DFT results

Task: estimate the r2SCAN+rVV10 result for atomic F adsorbed on hydroxylated β-Ga2O3(010), with 5.8 terminal OH and 5.8 bridging OH per nm² (θ = 0.73 nm⁻²) (remark: a bond of the surface opens).
Answer: shortest F-Ga bond length between adsorbate and surface 1.83 Å and shortest H···F hydrogen-bond distance (surface O-H donor) 1.87 Å